Simulation summary

compound	space group	system	method	remark	Fermi contact term for ⁶⁹Ga [MHz]	axial hyperfine coupling constant b of ⁶⁹Ga (with A∥ = a + 2b) [MHz]
wurtzite GaN	P63mc	vacancy of Ga, charge 0, spin 3/2, about C3v symmetry, nucleus: Ga with 4 N at 1.95 to 1.96 Å, 3.56 Å from the atom with the most spin, mean of 3 alike	DD-PBE0 on HSE06 geometries	the isotropic part lacks core polarization	-2.52	0.17